Formula  Space group  Theory  Remark  Energy of mixing from HfNbPd and HfNbNi in the P4/nmm structure [meV/atom]
Hf4Nb4Ni3Pd intermetallic  I4mm  rMS-RPBEl  doubtful: it includes the strain energy of another functional's geometry  8.750